With DFT (r2SCAN), we obtain for a (001)-oriented surface of Au1 Cu1 Sn1 in I4/mmm (6.4 Å thick film) an electron work function of 4.49 eV.

Calculations on a (111)-oriented surface of elemental silver (4.8 Å thick film) with DFT-LDA yield a specific surface energy of 1.34 J/m^2. Measurements on Ag (Fm-3m) find a mean surface energy of 1.14 J/m² (crystal-vapor).

With rev-vdW-DF2, we obtain for Ge2SSe in P21/m a volume of 22.2 Å³ per atom.

Calculations on Na2ZnGeO4 in C2/m with SevenNet-l3i5 (machine-learned potential) yield an E_f of -1.62 eV per atom.

Calculations on the neutral indium vacancy (next to 4 Sb) in As1 In3 Sb2 in P3m1 (relative to the pure elements, supercell of 24 atoms) with PET-OMAD-S (machine-learned potential) yield an E_form of 2.12 eV.

With DFT (PBE), we obtain for N6 Sc5 Y1 in C2/m a separation of the closest pair of atoms of 2.228 Å.

Calculations on neutral interstitial gallium in Cu2 Ga1 O4 Sc1 in P-3m1 (calculated in a cell of 32 atoms) with DFT (PBE) (remark: doubtful) yield a net magnetic moment of the simulation cell (spin only) of 0.122 Bohr magnetons and a maximum spin magnetic moment on a single atom of 0.020 Bohr magnetons.

With revPBE, we obtain for scandium at the zirconium position (next to 2 C and 4 N) in C1 N1 Zr2 in P4/mmm (substituted fraction x = 1/16) a D(E) averaged from about 0.4 eV below to about 0.4 eV above EF of 0.219 states/eV per atom.

With DFT-LDA, we obtain for an isolated sheet of Mo1 S4 Ta1 in Pmmn (layer number N = 1) a D(E) averaged from about 0.2 eV below to about 0.2 eV above EF of 0.456 states/eV per atom.

Calculations on zirconium titanate in I41/a with rigid-ion Morse (force field) (remark: doubtful: the cell and its end members may not have kept one structure) yield a mixing energy relative to ZrO2 and TiO2 in the P42/nmc structure of -19.23 meV/atom.

Calculations on an isolated sheet of Br1 Ge1 N1 Sn1 with SevenNet-0 (machine-learned potential) (remark: doubtful: it relaxed to a cell whose proportions differ from the given one's by over 8%) yield an E_f of -0.13 eV per atom.

With optB88-vdW, we obtain for Al1 Mo1 Ru2 in Fm-3m a D(E) averaged from about 0.4 eV below to about 0.4 eV above EF of 0.776 states/eV per atom.

With DFT (r2SCAN), we obtain for a (10-10)-oriented surface of C2 N1 Zr3 in P-31m (9.7 Å thick film) an electron work function of 3.34 eV.

With DFT (PBEsol), we obtain for the neutral silver vacancy (next to 1 Bi, 3 In and 10 Li) in Ag2 Bi1 In1 Li4 in R3m (calculated in a cell of 32 atoms) an average nearest-neighbor outward relaxation at the defect site of -0.004 Å and a largest displacement magnitude among host-lattice atoms of 0.126 Å.

Calculations on Mo1 Se1 Te1 in Cm with vdW-DF (remark: doubtful: it includes the strain energy of another functional's geometry) yield an E_f of -0.25 eV per atom.

Calculations on antimony at the germanium position in a sheet of germanium monoselenide (substituted fraction x = 1/16) with MACE-MPA-0 (machine-learned potential) (remark: doubtful: it relaxed to a cell whose proportions differ from the given one's by over 8%) yield a substitution energy E_sub of 0.33 eV.

Calculations on ferrous sulfide in P4/nmm with PW91 yield a D(E) averaged from about 0.2 eV below to about 0.2 eV above EF of 0.517 states/eV per atom and a mean Fermi speed of 3.178 10⁵ m/s.

With DFT (PBEsol), we obtain for a (110)-oriented surface of Al1 Ga1 Ru2 in P4/mmm (6.3 Å thick film) a mean nearest-neighbour distance of 2.551 Å, a geometric slab thickness excluding atomic radii of 4.407 Å and a separation of the closest pair of atoms of 2.531 Å.

With DFT-LDA, we obtain for a (100)-oriented surface of Ge1 Mo1 Si1 in I4mm (8.2 Å thick film) an electron work function of 4.98 eV.

Calculations on a (110)-cut slab of Al2 Co1 Ir1 (approximately 8 Å thick, with Ag on the outermost Al sites) with PW91 yield a D(E) averaged from about 0.2 eV below to about 0.2 eV above EF of 0.977 states/eV per atom, a spin polarization around the Fermi energy of -36.36 % and a maximum spin magnetic moment on a single atom of 1.387 Bohr magnetons.

Calculations on NaCl-type hafnium monocarbide with r2SCAN+rVV10 yield a D(E) averaged from about 0.4 eV below to about 0.4 eV above EF of 0.120 states/eV per atom.

Calculations on Ba3 Nb1 O9 Sr1 Ta1 in P3m1 with DFT (r2SCAN) yield a mixing energy relative to Ba3SrNb2O9 and Ba3SrTa2O9 in the P-3m1 structure of -0.258 meV/atom.

With WC, we obtain for a (110)-oriented surface of gallium(III) arsenide (16.1 Å thick film) a conduction band minimum below the vacuum level of 3.96 eV. In experiments on it, the electron affinity is 4.07 eV (single crystal, (110) face, photoelectric threshold minus gap).

Calculations on a (001)-oriented surface of fcc elemental iron (7.0 Å thick film) with revPBE (remark: not the ground state) yield a DOS(EF) of 1.242 states/eV per atom, a spin polarization around the Fermi energy of -56.11 % and a maximum spin magnetic moment on a single atom of 2.747 Bohr magnetons.